At the DFT-PBE level, a neutral N interstitial in L12 AuCu3 [Pm-3m] (32-atom cell) shows a density of states within about 0.4 eV of the Fermi energy of 0.328 states/eV per atom.